{"formula": "Sr2PoO", "sg": "R-3m", "xc": "r2SCAN", "enthalpy of formation [eV atom⁻¹]": -2.04}